Calculated properties

defect chalcopyrite zinc gallium telluride, temperature: 600
functional: r2SCAN+rVV10
lattice thermal conductivity along c at 600 K by the Boltzmann equation in r2SCAN: 2.81 W/(m K)